We ran r²SCAN with HSE06 band edges on boron substituting for oxygen in α-Ga2O3 (remark: an unsure finite-size correction; the host's gap may be too narrow; the carriers probably lie mostly on the host's atoms) and found that its (5+/3+) defect level above the top of the valence band is 1.87 eV and its (5+/3+) defect level below the bottom of the conduction band is 2.77 eV.
We ran DD-RSH-CAM on the nitrogen interstitial in ZrO2 (Pca21) (remark: a lower state may be missing; this method missed its lab check) and found that its (-/3-) defect level above the top of the valence band is 4.18 eV and its (-/3-) defect level below the bottom of the conduction band is 2.29 eV.
When H interstitial inside the layer of free-standing monolayer 2H-MoSe2 is calculated with r²SCAN+rVV10 + spin-orbit coupling (remark: such values missed their lab check), the (+/0) defect level above the top of the valence band is 0.95 eV, the (+/0) defect level below the bottom of the conduction band is 0.51 eV, the ε(+1/0) vs. vacuum is -4.53 eV, the (0/-) defect level above the top of the valence band is 1.69 eV, the (0/-) defect level below the bottom of the conduction band is -0.23 eV and the ε(0/-1) vs. vacuum is -3.79 eV.
We ran r²SCAN+rVV10 on r²SCAN geometries on a-SiOC with 9% C and no H, with a single La interstitial (mean over cells' lowest sites) (remark: not checked against measurements; the glass is a bond-switching model) and found that its (+/0) defect level above the top of the valence band is 4.00 eV.
When yttrium adatom on free-standing monolayer hexagonal BN is calculated with hybrid DFT (HSE06) (remark: such values missed their lab check), the (2+/+) defect level above the top of the valence band is -0.56 eV, the ε(+2/+1) vs. vacuum is -7.13 eV, the (+/0) defect level above the top of the valence band is 2.68 eV and the ε(+1/0) vs. vacuum is -3.88 eV.
We ran DD-r²SCAN on the molybdenum interstitial in wurtzite GaN (P63mc) (in its lowest form at each charge) (remark: not checked against measurements) and found that its (2+/+) defect level above the top of the valence band is 2.69 eV, its linear pressure coefficient of ε(+2/+1) − E_VBM is -2 meV/GPa and its d[E_C − ε(+2/+1)]/dP is 39 meV/GPa.
When freestanding MoSi2N4 monolayer with one Mo vacancy is calculated with hybrid DFT (HSE06) (remark: such values missed their lab check), the (0/-) defect level above the top of the valence band is 1.19 eV, the (0/-) defect level below the bottom of the conduction band is 1.09 eV, the ε(0/-1) vs. vacuum is -4.61 eV, the (-/2-) defect level above the top of the valence band is 2.09 eV, the (-/2-) defect level below the bottom of the conduction band is 0.19 eV and the ε(-1/-2) vs. vacuum is -3.71 eV.
We ran HISS on Os on Si's site in 4H-SiC (P63mc) (on the hexagonal site of Si, net spin 0 μB at charge 0 and 1 μB at charge -1) (remark: this method missed its lab check) and found that its (0/-) defect level above the top of the valence band is 3.15 eV and its (0/-) defect level below the bottom of the conduction band is 0.53 eV.